At the DFT-r2SCAN level, the (001) Gd8Si8O27 surface (space group P1, triclinic) shows a specific surface energy of 0.9 J/m^2.
At the DFT-r2SCAN level, the (112) surface of Ba4Nd2Cu5TaO14 (space group P4/mmm) shows a specific surface energy of 1.4 J/m^2.
At the DFT-r2SCAN level, the (0001) MnFe2Co3 surface (space group P-3m1, trigonal) shows a specific surface energy of 2.9 J/m^2.
At the DFT-r2SCAN level, the (201) o-P2O5 surface shows a specific surface energy of 0.7 J/m^2.
According to DFT-r2SCAN, the (11-20) LaTiGe3 surface (space group P63/mmc, hexagonal) has a specific surface energy of 1.2 J/m^2.
At the DFT-r2SCAN level, the (01-1) surface of Cs2NiPt3Ge4 (space group P1) (no spin) shows a specific surface energy of 0.5 J/m^2.
At the DFT-r2SCAN level, the (001) inverse spinel CdIn2S4 surface (space group Imma, orthorhombic) shows a specific surface energy of 0.4 J/m^2.
At the DFT-PBEsol level, the (10-16) surface of YPd2Ga (space group P63/mmc) shows a specific surface energy of 1.4 J/m^2.
At the DFT-r2SCAN level, the (111) baddeleyite TiO2 surface shows a specific surface energy of 1.1 J/m^2. Measurements on TiO2 (rutile, P42/mnm) find a mean surface energy of 2.2 J/m² (calorimetry).
At the DFT-r2SCAN level, the (013) delta-Ni2Si surface (non-spin-polarized) shows a specific surface energy of 1.9 J/m^2.
According to DFT-r2SCAN, the (10-12) surface of SrBe3O4 (space group P-62c) has a specific surface energy of 1.4 J/m^2.
At the r2SCAN+rVV10 level, the (001) LiAlS2 surface (space group P-4m2, tetragonal) (remark: may be polar) shows a specific surface energy of 1.6 J/m^2.
At the r2SCAN+rVV10 level, the (001) surface of TaTe2Cl6 (space group P-1) shows a specific surface energy of 0.1 J/m^2.
At the DFT-r2SCAN level, the (010) ScPt2In2 surface (space group Pmmn, orthorhombic) shows a specific surface energy of 1.1 J/m^2.
At the DFT-r2SCAN level, the (111) ordered Sc3In0.5Ga0.5 surface (space group Fm-3m, cubic) shows a specific surface energy of 1.2 J/m^2.
According to DFT-r2SCAN, the (110) AuAl surface (space group Pnma, orthorhombic) has a specific surface energy of 1.1 J/m^2.
According to DFT-r2SCAN, the (01-15) surface of Ac2MgGeO6 (space group R-3) has a specific surface energy of 1.5 J/m^2.
At the DFT-r2SCAN level, the (001) Ca2LaMoO5N surface (space group P21, monoclinic) shows a specific surface energy of 0.8 J/m^2.
At the DFT-r2SCAN level, the (001) Li2HgAl2S5 surface (space group Cm, monoclinic) shows a specific surface energy of 0.5 J/m^2.
At the DFT-r2SCAN level, the (11-22) LaNi4B surface (space group P6/mmm, hexagonal) (non-spin-polarized) shows a specific surface energy of 1.7 J/m^2.
At the r2SCAN+U level, the (011) Ca7Mn8Si17O48 surface (space group P1, triclinic) (remark: perhaps lowered by a distortion) shows a specific surface energy of 0.9 J/m^2.
According to DFT-r2SCAN, the (11-20) surface of Mg3MoO6 (space group R-3) has a specific surface energy of 1.0 J/m^2.
According to DFT-r2SCAN, the (122) HfNb3Re2B4 surface (space group Amm2, orthorhombic) has a specific surface energy of 3.1 J/m^2.
At the DFT-r2SCAN level, the (100) Na2DyTcO6 surface (space group P21/c, monoclinic) shows a specific surface energy of 0.9 J/m^2.
At the DFT-r2SCAN level, the (110) Bi3Al5O12 surface (space group Ia-3d, cubic) (remark: perhaps lowered by a distortion) shows a specific surface energy of 1.9 J/m^2.
At the DFT-r2SCAN level, the (100) monazite-type LaAsO4 surface shows a specific surface energy of 0.7 J/m^2.
According to DFT-r2SCAN, the (110) surface of Ca3Mg8Rh4 (space group Fm-3m) has a specific surface energy of 1.0 J/m^2.
At the r2SCAN+rVV10 level, the (310) surface of Mg4CdS5 (space group I-4) shows a specific surface energy of 0.9 J/m^2.
According to DFT-r2SCAN, the (100) Mn8Co13Sb8 surface (space group F-43m, cubic) has a specific surface energy of 1.6 J/m^2.
According to DFT-r2SCAN, the (10-1) HfZr2Ni2 surface (space group C2/m, monoclinic) (non-spin-polarized) has a specific surface energy of 1.8 J/m^2.
At the DFT-r2SCAN level, the (101) surface of AgScHfSe4 (space group Imma) shows a specific surface energy of 0.5 J/m^2.
At the DFT-r2SCAN level, the (11-23) Ba2CaB2N4 surface (space group R-3m, rhombohedral) (remark: may be polar) shows a specific surface energy of 1.0 J/m^2.